First-principles data

DD-RSH-CAM run on B-Nb2O5 (C2/c), Sc substituting for Nb, 1 in 8 finished: calculated widest gap near the Fermi level = 3.418 eV, calculated gap between filled and empty levels = 3.418 eV, net spin moment of the cell = 2 μB, largest spin moment on one atom = 0.874 μB; vs measured: undoped Nb2O5 (phase not stated): band gap 3.4 eV (approximate)
r²SCAN+SOC run on ScTi3 (P6_3/mmc), Lu atom occupying a Sc lattice site, 1/6 substitution finished: substitution energy = 0.23 eV
DFT (r2SCAN) run on copper germanide(311) (Pm-3m), slab thickness = 4.4 Å finished: mean distance to the nearest neighbour = 2.433 Å, distance between the film's outermost nuclei = 3.225 Å, shortest distance between two atoms = 2.410 Å
hybrid DFT (HSE06) run on NaTl3Cu4Te2O12 (C2/m) (remark: not the ground state) finished: calculated widest gap near the Fermi level = 2.852 eV, calculated gap between filled and empty levels = 2.852 eV, largest spin moment on one atom = 0.740 μB
DFT (LDA) run on ordered FeGe0.5Si0.5 (P4/mmm) finished: density of states within about 0.2 eV of the Fermi level = 0.327 states/eV per atom
MS-PBEl run on uranium dodecaboride(001) (Fm-3m), slab thickness = 3.7 Å finished: density of states within about 0.2 eV of the Fermi level = 0.647 states/eV per atom
mBJ run on Si3CO8 (C2) (remark: doubtful) finished: hole mass (harmonic mean over directions) = 7.418 m_e
BEEF-vdW run on ordered Hf0.5Ti0.5Al (P4/mmm) finished: density of states within about 0.4 eV of the Fermi level = 0.815 states/eV per atom
DFT (r2SCAN) run on TaNb5Ga2N2 (Amm2) finished: transverse speed of sound in a polycrystal = 3.301 km/s, elastic Debye temperature = 450.6 K
DFT (LDA) run on MgYPd4Sn2(10-10) (R-3m), slab thickness = 6.7 Å finished: density of states within about 0.2 eV of the Fermi level = 0.524 states/eV per atom
DFT (r2SCAN) run on BaZn2Al5(100) (Immm), slab thickness = 10.6 Å finished: mean distance to the nearest neighbour = 2.672 Å, distance between the film's outermost nuclei = 9.024 Å, shortest distance between two atoms = 2.514 Å
hybrid DFT (HSE06) run on SrPd2Al(010) (Pmmn), slab thickness = 13.7 Å (remark: doubtful: it includes the strain energy of another functional's geometry) finished: surface energy = 1.03 J/m²